Calculated properties

the aqueous cleavage of the Si-Ge bond of SiH2(GeH3)-GeH3 (a cluster model of SiGe) by water, 6 further explicit waters, in pure water, associative path by LC-ωPBE-D3(BJ)/SMD//B3LYP-D4 (remark: this method missed its lab check) → complexation free energy at 25 °C (reactant complex minus separated reactants) 19.4 kJ mol⁻¹, Gibbs free energy of the first intermediate (adduct) relative to the separated reactants at 25 °C 98.9 kJ mol⁻¹, ΔG of TS2 vs. separated reactants (Si–Ge cleavage, 25 °C) 115.4 kJ mol⁻¹, free energy of intermediate 2, with the bond cleaved and a new group on the centre, relative to the isolated reactants at 25 °C 108.1 kJ mol⁻¹, Gibbs free energy of the product complex relative to the separated reactants at 25 °C -27.8 kJ mol⁻¹
aqueous hydrolysis of the germanium model compound GeH₂(GeH₃)-GeH₃ at the Ge-Ge bond, no added explicit water, 1 mol L⁻¹ etchant, direct reaction path bypassing any adduct by DLPNO-CCSD(T)/CBS//B3LYP-D4 plus ωB97M-V/SMD solvation (remark: this method missed its lab check) → complexation free energy at 25 °C (reactant complex minus separated reactants) 12.0 kJ mol⁻¹, Gibbs free energy of the TS relative to separated reactants, Ge-O formation with Ge-Ge cleavage and H transfer, at 25 °C 211.8 kJ mol⁻¹, Gibbs free energy of the product complex relative to the separated reactants at 25 °C 38.7 kJ mol⁻¹
Al–As bond cleavage in Al(OH)₂(H₂O)-AsH₂ (a cluster model of AlAs) by HBr in aqueous solution, direct mechanism with no adduct intermediate, 3 additional explicit waters, preformed etchant complex at 1 mol/L by r²SCAN-D4/SMD//B3LYP-D4 (remark: this method missed its lab check; includes the metal's uptake of water; the metal may hold too few waters) → complexation free energy at 25 °C (reactant complex minus separated reactants) -25.4 kJ mol⁻¹, ΔG(TS1) vs. separated reactants (H transfer, 25 °C) 10.2 kJ mol⁻¹, G_rel of the intermediate (bond retained, no new ligand but H₂O on the metal, T = 25 °C, isolated reactants as zero) -68.0 kJ mol⁻¹, ΔG of TS2 relative to the separated reactants (Al–Br formation and Al–As cleavage, 25 °C) -27.9 kJ mol⁻¹, Gibbs free energy of the product complex relative to the separated reactants at 25 °C -79.5 kJ mol⁻¹
SiH(SiH₃)₂-H + H₂O₂ reaction (aqueous Si-H oxidation, cluster model of Si), 6 extra explicit H2O, [etchant] = 1 M, multistep oxidation pathway by r²SCAN-D4/SMD//B3LYP-D4 (remark: this method missed its lab check) → complexation free energy at 25 °C (reactant complex minus separated reactants) 29.7 kJ mol⁻¹, G(TS1) − G(separated reactants) for Si–O formation at 25 °C 92.8 kJ mol⁻¹, G_rel of the intermediate (adduct, 25 °C, separated reactants as reference) 82.8 kJ mol⁻¹, ΔG(25 °C) for separated reactants → TS2 (Si–H and O–O cleavage with H–O formation and H transfer) 99.8 kJ mol⁻¹, Gibbs free energy of the product complex relative to the separated reactants at 25 °C -380.9 kJ mol⁻¹
aqueous cleavage of the Si-O bond of Si(OH)3-OB(OH)2 (a cluster model of borosilicate glass) by HO2⁻ (keeping its O-O bond), extra explicit waters: 3, etchant: 1 M, mechanism: associative by r²SCAN-D4/SMD//B3LYP-D4 (remark: this method missed its lab check) → complexation free energy at 25 °C (reactant complex minus separated reactants) -27.9 kJ mol⁻¹, G(TS1) − G(separated reactants) for Si–O formation at 25 °C 7.3 kJ mol⁻¹, G_rel of the intermediate (adduct, 25 °C, separated reactants as reference) -7.4 kJ mol⁻¹, free energy of the second transition state (Si–O bond breaking and hydrogen transfer) with respect to the isolated reactants at 25 °C 29.1 kJ mol⁻¹, Gibbs free energy of the product complex relative to the separated reactants at 25 °C -7.5 kJ mol⁻¹
Si-Si bond cleavage in SiH(SiH₃)₂-SiH₃ (a cluster model of silicon) by OH⁻ in aqueous solution, no added explicit waters, c(etchant) = 1 mol dm⁻³, via an associative pathway by ωB97M-V/C-PCM//B3LYP-D4 (remark: this method missed its lab check; with so few waters the separated reactants lie too high, so the etchant seems too reactive) → complexation free energy at 25 °C (reactant complex minus separated reactants) 21.2 kJ mol⁻¹, G(TS1) − G(separated reactants) for Si–O formation at 25 °C 20.6 kJ mol⁻¹, Gibbs free energy of the first intermediate (adduct) relative to the separated reactants at 25 °C -53.4 kJ mol⁻¹, Gibbs free energy ΔG at 25 °C of the second transition state, in which the Si–Si bond breaks, referenced to infinitely separated reactants -28.5 kJ mol⁻¹, free energy of intermediate 2, with the bond cleaved and a new group on the centre, relative to the isolated reactants at 25 °C -45.6 kJ mol⁻¹, relative Gibbs energy of the third transition state (hydrogen transfer, 25 °C, separated reactants = 0) -33.6 kJ mol⁻¹
Ga–As bond cleavage in Ga(OH)₂(H₂O)-AsH₂ (a cluster model of GaAs) by HF in aqueous solution, 6 additional explicit waters, etchant concentration 1 mol/L, via initial coordination of the entering group to the metal by LC-ωPBE-D3(BJ)/SMD//B3LYP-D4 (remark: this method missed its lab check; includes the metal's uptake of water; the metal may hold too few waters) → complexation free energy at 25 °C (reactant complex minus separated reactants) -18.5 kJ mol⁻¹, G(TS1) − G(separated reactants) for Ga–F formation at 25 °C 18.4 kJ mol⁻¹, relative Gibbs energy of intermediate 1 (bond intact, new group other than H2O on the metal center, 25 °C, separated reactants = 0) -24.1 kJ mol⁻¹, ΔG(separated reactants → TS2) at 25 °C with 2 H transfers in TS2 34.1 kJ mol⁻¹, second-intermediate free energy referenced to the free reactants (bond not yet broken, entering group other than water bonded to the metal, 25 °C) -0.7 kJ mol⁻¹, Gibbs free energy of the product complex relative to the separated reactants at 25 °C -19.0 kJ mol⁻¹
Si-Si bond rupture of SiHF-Si under attack by water (with help from NH₃) in aqueous solution, on an edge of a ten-atom cage of silicon with H caps, as on a (100) face (cluster model), extra explicit waters: 3, etchant: 1 M, mechanism: associative by ωB97M-V/C-PCM//B3LYP-D4 (remark: this method missed its lab check) → complexation free energy at 25 °C (reactant complex minus separated reactants) 26.2 kJ mol⁻¹, ΔG at 25 °C from the separated reactants to the first transition state (Si–O bond formation with hydrogen transfer) 33.5 kJ mol⁻¹, Gibbs free energy of the first intermediate (adduct) relative to the separated reactants at 25 °C 17.8 kJ mol⁻¹, free energy of intermediate 2, with the bond cleaved and a new group on the centre, relative to the isolated reactants at 25 °C 22.8 kJ mol⁻¹, relative Gibbs energy of the third transition state (hydrogen transfer, 25 °C, separated reactants = 0) 29.3 kJ mol⁻¹, Gibbs free energy of the product complex relative to the separated reactants at 25 °C -56.6 kJ mol⁻¹
aqueous cleavage of the Si-O bond of Si(CH=CH2)(CH3)2-OSiH3 (a cluster model of a silylated oxide or low-k film) by water (helped by H3PO4), extra explicit waters: 3, etchant: 1 M, mechanism: associative by PBE0-D3(BJ)/SMD//B3LYP-D4 (remark: this method missed its lab check) → complexation free energy at 25 °C (reactant complex minus separated reactants) 14.0 kJ mol⁻¹, first transition-state Gibbs energy referenced to infinitely separated reactants (silicon–oxygen bond formation and 2 hydrogen transfers, 25 °C) 103.9 kJ mol⁻¹, G_rel of the intermediate (adduct, 25 °C, separated reactants as reference) 103.5 kJ mol⁻¹, Gibbs free energy of the product complex relative to the separated reactants at 25 °C 27.5 kJ mol⁻¹
silicon–silicon bond cleavage of SiH₃–SiH₃ by water in aqueous solution, modelling silicon, microsolvated with 1 extra H2O, in neat H2O, adduct-free direct route by LC-ωPBE-D3(BJ)/SMD//B3LYP-D4 (remark: this method missed its lab check) → complexation free energy at 25 °C (reactant complex minus separated reactants) 19.8 kJ mol⁻¹, Gibbs free energy of the TS relative to separated reactants, Si-O formation with Si-Si cleavage and H transfer, at 25 °C 169.0 kJ mol⁻¹, Gibbs free energy of the product complex relative to the separated reactants at 25 °C -46.2 kJ mol⁻¹
oxidative reaction between the ClO⁻ ion and the Si–H bond of Si(SiH₃)₂F–H (a molecular model of silicon) in aqueous medium, 3 extra explicit H2O, [etchant] = 1 M, multistep oxidation pathway by r²SCAN-D4/SMD//B3LYP-D4 (remark: this method missed its lab check) → complexation free energy at 25 °C (reactant complex minus separated reactants) 22.3 kJ mol⁻¹, G_rel of the intermediate (adduct, 25 °C, separated reactants as reference) -2.8 kJ mol⁻¹, ΔG‡_TS2 vs. infinitely separated reactants, H-O formation with Si-H and O-Cl scission, 25 °C 11.4 kJ mol⁻¹, Gibbs free energy of the product complex relative to the separated reactants at 25 °C -393.4 kJ mol⁻¹
the aqueous cleavage of the Si-N bond of SiF3-N(SiH3)2 (a cluster model of silicon nitride) by H3PO4, 4 further explicit waters, etchant at 1 mol/L, associative path by r²SCAN-D4/SMD//B3LYP-D4 (remark: this method missed its lab check) → complexation free energy at 25 °C (reactant complex minus separated reactants) 22.5 kJ mol⁻¹, G(TS1) − G(separated reactants) for Si–O formation at 25 °C 24.8 kJ mol⁻¹, Gibbs free energy of the first intermediate (adduct) relative to the separated reactants at 25 °C -5.5 kJ mol⁻¹, Gibbs free energy of the second transition state (H transfer) relative to the separated reactants at 25 °C 24.7 kJ mol⁻¹, Gibbs free energy of the second intermediate (adduct) relative to the separated reactants at 25 °C 16.3 kJ mol⁻¹, Gibbs free energy of TS3 (Si-N bond cleavage) relative to the separated reactants at 25 °C 15.3 kJ mol⁻¹
aqueous cleavage of the Si-Si bond of Si(OH)3-SiH2PH2 (a cluster model of phosphorus-doped silicon) by HF, extra explicit waters: 3, etchant: 1 M, mechanism: associative by r²SCAN-D4/SMD//B3LYP-D4 (remark: this method missed its lab check) → complexation free energy at 25 °C (reactant complex minus separated reactants) 14.8 kJ mol⁻¹, G(TS1) − G(separated reactants) for Si–F formation at 25 °C 52.0 kJ mol⁻¹, Gibbs free energy of the first intermediate (adduct) relative to the separated reactants at 25 °C 30.2 kJ mol⁻¹, Gibbs free energy ΔG at 25 °C of the second transition state, in which the Si–Si bond breaks, referenced to infinitely separated reactants 70.0 kJ mol⁻¹, free energy of intermediate 2, with the bond cleaved and a new group on the centre, relative to the isolated reactants at 25 °C 47.2 kJ mol⁻¹, relative Gibbs energy of the third transition state (hydrogen transfer, 25 °C, separated reactants = 0) 41.3 kJ mol⁻¹
the aqueous cleavage of the Si-O bond of SiF3-OSiH3 (a cluster model of SiO2) by water, 4 further explicit waters, in pure water, associative path by ωB97M-V/C-PCM//B3LYP-D4 (remark: this method missed its lab check) → complexation free energy at 25 °C (reactant complex minus separated reactants) 30.3 kJ mol⁻¹, G(TS1) − G(separated reactants) for Si–O formation at 25 °C 38.4 kJ mol⁻¹, Gibbs free energy of the first intermediate (adduct) relative to the separated reactants at 25 °C 23.5 kJ mol⁻¹, Gibbs free energy of the second intermediate (adduct) relative to the separated reactants at 25 °C 22.1 kJ mol⁻¹, ΔG‡ for Si-O cleavage with H transfer via TS3 measured from the separated reactants at 25 °C 39.6 kJ mol⁻¹, Gibbs free energy of the product complex relative to the separated reactants at 25 °C 32.8 kJ mol⁻¹
the aqueous cleavage of the Si-B bond of SiH2(OH)-BH3⁻ (a cluster model of boron-doped silicon) by OH⁻ with N(CH3)4⁺, 3 further explicit waters, etchant at 1 mol/L, its parts already together, direct path with no adduct by ωB97M-V/SMD//B3LYP-D4 (remark: this method missed its lab check) → complexation free energy at 25 °C (reactant complex minus separated reactants) 8.4 kJ mol⁻¹, ΔG(TS1) vs. separated reactants (H transfer, 25 °C) 142.0 kJ mol⁻¹, G_rel (intermediate, scissile bond intact, 25 °C, zero at separated reactants) 61.6 kJ mol⁻¹, Gibbs energy of the second transition state relative to the separated reactants (Si-O forms, Si-B breaks and 2 H transfers, 25 °C) 105.4 kJ/mol, Gibbs free energy of the product complex relative to the separated reactants at 25 °C -110.6 kJ mol⁻¹
H₃O⁺-mediated Si–O bond hydrolysis in Si(OH)₃–OSi(OH)₂F (SiO₂ cluster model) in aqueous solution, extra explicit waters: 3, etchant: 1 M, mechanism: associative by ωB97M-V/SMD//B3LYP-D4 (remark: this method missed its lab check; probably too high, as the hydronium must stay beside the bond) → complexation free energy at 25 °C (reactant complex minus separated reactants) 35.2 kJ mol⁻¹, ΔG at 25 °C from the separated reactants to the first transition state (Si–O bond formation with hydrogen transfer) 65.5 kJ mol⁻¹, Gibbs free energy of the first intermediate (adduct) relative to the separated reactants at 25 °C 59.4 kJ mol⁻¹, ΔG(separated reactants → TS2) at 25 °C with 2 H transfers in TS2 84.8 kJ mol⁻¹, Gibbs free energy of the second intermediate (adduct) relative to the separated reactants at 25 °C 84.6 kJ mol⁻¹, Gibbs free energy of the product complex relative to the separated reactants at 25 °C 52.2 kJ mol⁻¹